DFT results

At the PBE+U level, K2CoMnF7 in Imma shows a net magnetic moment μ of 0.09 Bohr magnetons per atom.

At the LDA level, Cu2MnGaSe4 in No. 82 shows a net magnetic moment μ of 0.50 Bohr magnetons per atom.

Experiment gives NiMnSb (C1_b half-Heusler, F-43m) at ambient pressure a saturation moment per atom of 1.33 μB. According to r2SCAN, half-Heusler NiMnSb in F-43m (at 20 GPa) has a net magnetic moment μ of 1.33 Bohr magnetons per atom.

According to PBE, BaLaFe2O6 in No. 225 has a net magnetic moment μ of 0.65 Bohr magnetons per atom.

At the PBEsol+U level, YFeO3 in No. 161 shows a net magnetic moment μ of 0.00 Bohr magnetons per atom.

According to PBEsol, Bi2TiAlO6 in No. 38 has a net magnetic moment μ of 0.05 Bohr magnetons per atom.

According to r2SCAN, Mn3FeSi2O8 in No. 4 has a net magnetic moment μ of 0.07 Bohr magnetons per atom.

When Ni (Fm-3m) is measured, the saturation moment per atom is 0.62 μB (fcc). According to LDA, Ni in Fm-3m has a net magnetic moment μ of 0.58 Bohr magnetons per atom.

At the r2SCAN level, Cr3Fe3Ge2 in No. 187 shows a net magnetic moment μ of 0.86 Bohr magnetons per atom.

According to LDA, ordered MnHg0.5Cd0.5 in No. 225 (-2.4% strain applied along the [111] axis) has a net magnetic moment μ of 0.00 Bohr magnetons per atom.

At the r2SCAN level, Ba2HfRuO6 in No. 225 shows a net magnetic moment μ of 0.20 Bohr magnetons per atom.

According to LDA, ordered MnS0.5Se0.5 in No. 187 (+2% strain applied along the [1-100] axis) has a net magnetic moment μ of 0.00 Bohr magnetons per atom.

At the PBE level, Na2Ti2Sb2O in I4/mmm (-1.2% biaxial strain in the (001) plane) shows a net magnetic moment μ of 0.05 Bohr magnetons per atom.

According to revPBE, CoPt2Ni in No. 47 (-1.5% isotropic strain within the (100) plane) has a net magnetic moment μ of 0.81 Bohr magnetons per atom.

At the PBEsol level, CdCoO2 in No. 160 (remark: not the ground state) shows a net magnetic moment μ of 0.77 Bohr magnetons per atom.

At the PBEsol level, Na2FeO3 in No. 36 (+1% isotropic strain within the (001) plane) shows a net magnetic moment μ of 0.00 Bohr magnetons per atom.